Simulation summary

formula	symmetry	case	theory	remark	ΔEf [eV per atom]
ordered CuInSe₁.₂₅S₀.₇₅	Imm2	-	DFT (LDA)	doubtful: it includes the strain energy of another functional's geometry	-0.46
Pd₂BaGe	R3̄m	-	DFT (PBEsol)	-	-0.65
Al₄PtPd₁₁	Amm2	-	PET-OMat-S (machine-learned potential)	-	-0.66
ordered Al₀.₂₅In₀.₇₅P	Cmce	-	DFT (PBEsol)	-	-0.03
AlNiRuNb	I4̄m2	-	r²SCAN+rVV10	-	-0.47
Al₄CoRhRu₂	R3m	-	r²SCAN-L	doubtful: it includes the strain energy of another functional's geometry	-0.77
InSbGeTe4	R3m	sheet, 1 layer	hybrid DFT (HSE06)	doubtful: it includes the strain energy of another functional's geometry	-0.17
GaZn₃Ba	I4mm	-	DFT (PBEsol)	-	-0.26
Si₆CSn₃Ge₂	C2	-	SevenNet-0 (machine-learned potential)	-	0.22
ZrNaS₂	R3̄m	-	DFT (LDA)	doubtful: it includes the strain energy of another functional's geometry	-1.68
Heusler Fe₂MnGe	-	-	DFT (LDA)	doubtful: it includes the strain energy of another functional's geometry	-0.19
WYAs₃	P2₁/m	-	MACE-MPA-0 (machine-learned potential)	-	-0.13